We ran r²SCAN+rVV10 on SrSi2 [P-3m1] and found that its mass density is 3.43 g/cm3, its E_compound − E_competing phases is 5 meV/atom, its atomization energy per atom is 4.30 eV per atom and its DOS at E_F is 0.18 per eV per atom. As measured, SrSi2 (P4332) has a density of 3.401 g/cm³ (X-ray). When Ti7Ta8RuC16 [P-1] is calculated with DFT-r2SCAN, the rigidity modulus is 217 GPa and the Young's modulus E is 523 GPa.